Simulation summary

[r2SCAN+rVV10] 6.25 cat.% Al + 6.25 cat.% Ga co-doped tetragonal Hf0.5Zr0.5O2 (P42/nmc) with compensating O vacancies on 3.12% of O sites, cell and ions relaxed to zero stress, single Hf14Zr14Al2Ga2O62 SQS cell (remark: not checked against measurements; the tetragonal cell is distorted, and is tetragonal only on average): theoretical electronic band gap (counting any defect levels) = 4.4 eV
[binary-encounter-Bethe (BEB) theory on Hartree-Fock orbitals with an ωB97M-V threshold] gaseous ClF2, name: chlorine difluoride (remark: not checked against measurements): total electron ionization (EI) cross-section maximum = 4.70 Å², electron energy at the peak of the ionisation cross section = 107 eV
[r2SCAN on r2SCAN+rVV10 geometries] α-cristobalite SiO2(101) with 2.4 OSiMe3 and 2.4 OH per nm², C atom (bonded to 3 H and C; one of 3 alike) of intact adsorbed AlEt3, coverage 0.61 per nm² (remark: one of several forms of this termination): net Bader charge of the carbon atom in the ground state = -0.01 e, final-state partial charge on C from Bader analysis, including the charge of the core hole = -1.06 e, increase in the adsorbate's Bader electron population with the core hole (an overestimate of the charge transfer) = 0.09, max–min spread in initial-state C 1s chemical shifts among like atoms = 0.41 eV
[LC-ωPBE-D3(BJ)/SMD//B3LYP-D4] cleavage of the In–Sb bond by HCl in water for the In(OH)2(H2O)-SbH2 cluster model of InSb, explicit solvation by 3 extra waters, 1 molar etchant in preassociated form, bond from metal to entering group formed first (remark: this method missed its lab check; the change with temperature is unreliable; the metal has fewer neighbors than in many solids, so may react far more easily than its film; the metal may hold too few waters; ωB97M-V's barriers on metals are below measured ones): log10 of the per-bond transition state theory rate in s⁻¹ at 80 °C with 1 M preformed etchant complex = -4.7
[optB88-vdW//r2SCAN+rVV10] clean Cu(111), (cyclopentadienyl)tris(dimethylamido)hafnium adsorbed on a full inhibitor layer of 1-octanethiol (bound by OctSH → C8H17S* + ½ H2; 6.1 per nm²), less one molecule per cell,, 1.48 nm² periodic slab model (remark: not checked against measurements): ΔE_ads for the molecularly adsorbed state (negative = stable) = -0.81 eV
[r2SCAN-D4/SMD//B3LYP-D4 with no outer waters] the aqueous conversion of [Zn(C6H4O2)(OH)(H2O)]⁻ (distorted tetrahedral, singlet, ligand bound by 2 phenolic O) to [Zn(C6H4O2)(OH)]⁻ (trigonal planar, singlet, ligand bound by 2 phenolic O), balanced by liquid water; ligand, in any protonation state: catecholate (remark: not checked against measurements): change in standard Gibbs free energy at 25 °C = 15.6 kJ/mol
[HSE06 ΔSCF on r2SCAN geometries] sapphire (Al2O3), O self-interstitial paired with a C-on-Al substitution (O_i–C_Al), charge -1, atom: O with 1 C at 1.17 Å, part of the defect (remark: such values missed their lab check): O 1s core-level shift relative to the perfect crystal = -0.05 eV
[r2SCAN] an O vacancy with added 2 F near the interface of amorphous HfO2 on amorphous InGa3Zn2O8, 0.1 Å into the amorphous HfO2 from interface 2 (remark: one site in one model; the defect moves or rebonds away from this site; a lower structure may be missing; includes a wider rearrangement of the stack; not checked against measurements): binding energy, positive = bound, referenced to 2 separate F interstitial atoms 4.0 Å into the amorphous HfO2, at EF = EV(a-InGa3Zn2O8) = 0.05 eV
[transition-state theory on HSE06-D3(BJ)//r2SCAN+rVV10 (no better than guessing on published processes)] wurtzite CoO(0001) with 5.7 bridging OH per nm² (a model of cobalt's native oxide) versus amorphous SiO2 with 4.1 OH per nm², initial uptake of tricarbonyl(trimethylenemethane)ruthenium after the inhibitor acetylacetone (enol) (100 Pa; a layer with a one-molecule gap in each cell wherever it stays), precursor pressure of 10 Pa (remark: r2SCAN+rVV10 missed its lab check on sticking probabilities; first steps on ideal surfaces, not a film's selectivity; one patch of a glass that a learned potential made; the reference surface relaxed to a lower form; the slab has a lower form; this approach missed its lab check on selectivity; uptake on oxidised Co may be too high): log₁₀ of the uptake selectivity ratio, oxidized Co over SiO2, at 150 °C = -3.3
[transition-state theory on r2SCAN+rVV10] clean (100) surface of TiN, reaction [C6H5N]H* + WF6 → [C6H5N]WF5* + HF at a full inhibitor layer of aniline (bound by aniline → C6H6N* + ½ H2; 4.5 per nm²), less one molecule per cell,, 1.78 nm² periodic slab, gas held at 10 Pa (remark: not checked against measurements; from a constrained structure, not a true saddle; the adsorbed precursor is ionized, so this holds only at about one per cell; the top may be a constrained point on the way into the layer; with estimated vibrations): log10(r_net / s⁻¹) per site at 250 °C, competing reactions neglected = 1.5, log10(r_net / s⁻¹) per site at 400 °C, competing reactions neglected = 1.2, log10(r_net / s⁻¹) per site at 550 °C, competing reactions neglected = 1.1
[r2SCAN] amorphous indium-gallium oxide (1:1 In:Ga), O atom (bonded to 2 In and 2 Ga; 2.99 Å from the defect) at an O vacancy holding one H (charge +1; as H on metal; the missing O was bonded to 2 In and 2 Ga; nearest metals In at 2.2 Å, Ga at 2.4 Å, Ga at 2.4 Å, In at 2.8 Å and Ga at 3.4 Å) (remark: such values missed their lab check; a learned potential made the glass): nuclear quadrupole coupling constant C_Q of ¹⁷O = 3.76 MHz, EFG asymmetry parameter η = 0.25
[optB88-vdW//rev-vdW-DF2] Al(CH3)3 adsorbed on Al/Sc-terminated Al3Sc(111) (remark: the same calculation in rev-vdW-DF2 missed its lab check): adsorbate binding energy (negative = attractive) = -1.11 eV, energy of formation from Al(s), CH4(g) and H2(g) = 0.71 eV